First-principles data

1. β-manganese(IV) oxide, neutral Va_Mn defect, 24-atom cell, Mn-rich: PBEsol formation energy E_f 7.4 eV
2. AgGaSbCl (No. 160), neutral Ag_i defect, 28-atom cell, from the pure elements: PET-MAD-S 1.6 (machine-learned potential) formation energy E_f 0.8 eV
3. Sc3NSe3 (No. 189), neutral Sc_Se defect, 28-atom cell, from the pure elements: LDA (remark: doubtful: it includes the strain energy of another functional's geometry) formation energy E_f 1.2 eV
4. GaAl3O6 (R3), neutral O vacancy (site 1 of 2), 40-atom cell, from the pure elements: PBEsol formation energy E_f 6.7 eV
5. Sb4SSe3I4 (No. 6), neutral Va_Se defect (site 2 of 3), 24-atom cell, from the pure elements: SevenNet-0+D3(BJ) (machine-learned potential) formation energy E_f 1.2 eV
6. GeSi3 (No. 1), neutral H_i defect, 24-atom cell, Si-rich: SCAN (remark: doubtful: it includes the strain energy of another functional's geometry) formation energy E_f 1.6 eV
7. Ta3TiC4 (No. 123), neutral Va_Ti defect, 32-atom cell, from the pure elements: PBEsol formation energy E_f 6.0 eV
8. Mg3HgO4 (Cmmm), neutral Hg vacancy, 32-atom cell, from the pure elements: r²SCAN (remark: doubtful: it includes the strain energy of another functional's geometry) formation energy E_f 1.6 eV
9. GaAs (gallium(III) arsenide) (No. 119), neutral As_i defect, under -3% of biaxial strain in the (001) plane, 32-atom cell, As-rich: MACE-MPA-0 (machine-learned potential) formation energy E_f 3.1 eV
10. TaNbC2 (No. 123), neutral Va_Ta defect, 32-atom cell, from the pure elements: PET-MAD-S 1.6 (machine-learned potential) formation energy E_f 4.0 eV
11. Cd3HgSe4 (No. 160), neutral Va_Se defect (site 1 of 4), 32-atom cell, from the pure elements: rev-vdW-DF2 (remark: doubtful: it includes the strain energy of another functional's geometry) formation energy E_f 2.2 eV
12. TiSeS (P-3m1), neutral Se vacancy, 24-atom cell, from the pure elements: PBE+D3(BJ) formation energy E_f 2.9 eV